Calculations on the (11-20) surface of SnSi3 (space group P3m1) (4.1 Å film, hydrogen-capped) with LDA (remark: doubtful: it includes the strain energy of another functional's geometry) yield a γ (relative to bulk and molecular H2) of 0.042 J/m². Calculations on the (11-20) face of Si2GeSn (space group #160) (H-passivated thin film, t = 6.1 Å) with GGA-PBEsol yield a γ (relative to bulk and molecular H2) of 0.231 J/m². Calculations on the (10-10) face of wurtzite SiGe (space group #186) (H-passivated thin film, t = 10.2 Å) with PET-OMat-S (machine-learned potential) yield a γ (relative to bulk and molecular H2) of 0.144 J/m². With LDA, we obtain for the (110) face of SiSn (space group #216) (H-passivated thin film, t = 4.3 Å) (remark: doubtful: the pseudopotential, basis or grid may have caused an error) a γ (relative to bulk and molecular H2) of 0.125 J/m². With PBE+D3(BJ), we obtain for the (111) face of alpha-Ge (H-passivated thin film, t = 13.1 Å) (remark: doubtful: it includes the strain energy of another functional's geometry) a γ (relative to bulk and molecular H2) of 0.436 J/m². Calculations on the (110) face of 3C-SiC (H-passivated thin film, t = 12.3 Å) with PET-MAD-S 1.6+D3(BJ) (machine-learned potential) yield a γ (relative to bulk and molecular H2) of 0.283 J/m². Calculations on the (110) surface of alpha-Sn (space group Fd-3m) (18.8 Å film, hydrogen-capped) with PET-OMat-S (machine-learned potential) yield a γ (relative to bulk and molecular H2) of 0.415 J/m². With GGA-PBE, we obtain for the (110) face of zinc-blende SnGe (H-passivated thin film, t = 10.8 Å) (remark: doubtful: it includes the strain energy of another functional's geometry) a γ (relative to bulk and molecular H2) of 0.402 J/m². With GGA-PBE, we obtain for the (11-20) surface of Sn2GeSi (space group P3m1) (4.3 Å film, hydrogen-capped) a γ (relative to bulk and molecular H2) of 0.194 J/m². Calculations on the (10-10) face of SnC (space group #186) (H-passivated thin film, t = 9.2 Å) with GGA-PBEsol yield a γ (relative to bulk and molecular H2) of -0.169 J/m². With GGA-PBEsol, we obtain for the (010) surface of SnSi5 (space group Imm2) (17.8 Å film, hydrogen-capped) a γ (relative to bulk and molecular H2) of 0.187 J/m². Calculations on the (111) face of cubic diamond (C) (H-passivated thin film, t = 14.4 Å) with AM05 (remark: doubtful: it includes the strain energy of another functional's geometry) yield a γ (relative to bulk and molecular H2) of -0.772 J/m². With GGA-PBE, we obtain for the (0001) face of 2H-Si (H-passivated thin film, t = 15.9 Å) a γ (relative to bulk and molecular H2) of 0.105 J/m². Calculations on the (001) face of Ge2Si (space group #63) (H-passivated thin film, t = 16.4 Å) with GGA-PBE yield a γ (relative to bulk and molecular H2) of 0.243 J/m². With GGA-PBEsol, we obtain for the (100) face of SnGeSi (space group #44) (H-passivated thin film, t = 8.2 Å) a γ (relative to bulk and molecular H2) of 0.225 J/m². With GGA-PBE, we obtain for the (100) surface of Ge5Si (space group I-4m2) (6.1 Å film, hydrogen-capped) a γ (relative to bulk and molecular H2) of 0.309 J/m². Calculations on the (010) face of GeSi3 (space group #26) (H-passivated thin film, t = 13.4 Å) with PET-OMAD-S (machine-learned potential) yield a γ (relative to bulk and molecular H2) of 0.202 J/m². With PET-OMat-S (machine-learned potential), we obtain for the (11-20) surface of Sn3Ge (space group P3m1) (4.5 Å film, hydrogen-capped) a γ (relative to bulk and molecular H2) of 0.340 J/m².